Computed values

Calculations on the (001) facet of BaHfN2 (P4/nmm, #129) (atoms: as cut) with r2SCAN+rVV10 yield an ionization potential (semilocal DFT) of 2.52 eV and a depth of the conduction band minimum below the vacuum level in semilocal DFT of 0.91 eV.
Calculations on the (110) surface of CdF2 (P42/mnm) with r2SCAN+rVV10 yield an ionization potential (semilocal DFT) of 8.80 eV and a depth of the conduction band minimum below the vacuum level in semilocal DFT of 5.31 eV. Experiment gives CdF2 (Fm-3m) an ionisation energy of 11.7 eV (photoemission threshold, UPS). Experiment gives CdF2 (fluorite, Fm-3m) an electron affinity of 4 eV (single crystal, photoemission yield).
With r2SCAN+rVV10, we obtain for the (100) facet of RaTe (Fm-3m, #225) (against: water) an ionization potential (semilocal DFT) of 4.55 eV and a depth of the conduction band minimum below the vacuum level in semilocal DFT of 2.39 eV.
With r2SCAN meta-GGA, we obtain for the (0001) facet of K3DyMgHfO6 (P6322, #182) (remark: 4f levels left out) an ionization potential (semilocal DFT) of 1.26 eV and a depth of the conduction band minimum below the vacuum level in semilocal DFT of -3.52 eV.
With r2SCAN+rVV10, we obtain for the (001) facet of Cd5Zn(OH)S5Cl (P21/m, #11) an ionization potential (semilocal DFT) of 7.19 eV and a depth of the conduction band minimum below the vacuum level in semilocal DFT of 5.45 eV.
With r2SCAN+rVV10, we obtain for the (101) facet of Li3TlF6 (P21/c, #14) (remark: about 0.5 eV less on a face of like energy) an ionization potential (semilocal DFT) of 9.30 eV and a depth of the conduction band minimum below the vacuum level in semilocal DFT of 5.25 eV.
Calculations on the (0001) facet of Al2GeS4 (P-3m1, #164) with r2SCAN+rVV10 yield an ionization potential (semilocal DFT) of 4.73 eV and a depth of the conduction band minimum below the vacuum level in semilocal DFT of 3.19 eV.
Calculations on the (01-11) facet of RbNa2In(PO4)2 (P-3, #147) with r2SCAN+rVV10 (remark: about 1.2 eV more on a face of like energy; a learned potential puts a cut that couldn't be used 0.08 J/m² lower) yield an ionization potential (semilocal DFT) of 5.70 eV and a depth of the conduction band minimum below the vacuum level in semilocal DFT of 1.13 eV.
With r2SCAN+rVV10, we obtain for the (-111) facet of Cs4Ni2Te5S (P1, #1) (remark: a learned potential puts a cut that couldn't be used 0.10 J/m² lower) an ionization potential (semilocal DFT) of 3.55 eV and a depth of the conduction band minimum below the vacuum level in semilocal DFT of 2.84 eV.
Calculations on the (10-14) surface of K2Mg5SnO8 (R-3m) with r2SCAN+rVV10 (remark: a learned potential puts a cut that couldn't be used 0.32 J/m² lower) yield an ionization potential (semilocal DFT) of 3.62 eV and a depth of the conduction band minimum below the vacuum level in semilocal DFT of 0.42 eV.
Calculations on the (01-1) facet of Tl8Al4Si2Te3Se11 (P1, #1) with r2SCAN+rVV10 yield an ionization potential (semilocal DFT) of 4.53 eV and a depth of the conduction band minimum below the vacuum level in semilocal DFT of 2.94 eV.
With r2SCAN+rVV10, we obtain for the (101) facet of CsPb5ScO12 (C2/m, #12) an ionization potential (semilocal DFT) of 6.44 eV and a depth of the conduction band minimum below the vacuum level in semilocal DFT of 5.30 eV.
Calculations on the (010) facet of CsZnAlTe3 (P2221, #17) with r2SCAN+rVV10 yield an ionization potential (semilocal DFT) of 1.66 eV and a depth of the conduction band minimum below the vacuum level in semilocal DFT of -0.12 eV.
Calculations on the (100) facet of LaYS4 (P21, #4) (against: TiO2) with r2SCAN+rVV10 yield an ionization potential (semilocal DFT) of 5.65 eV and a depth of the conduction band minimum below the vacuum level in semilocal DFT of 5.02 eV.
With r2SCAN+rVV10, we obtain for the (001) surface of AgAlF6 (C2/m) an ionization potential (semilocal DFT) of 10.07 eV and a depth of the conduction band minimum below the vacuum level in semilocal DFT of 8.23 eV.
Calculations on the (0001) facet of ZnPd(BO3)2 (R-3, #148) with r2SCAN+rVV10 (remark: about 1.8 eV more on a face of like energy) yield an ionization potential (semilocal DFT) of 6.36 eV and a depth of the conduction band minimum below the vacuum level in semilocal DFT of 4.36 eV.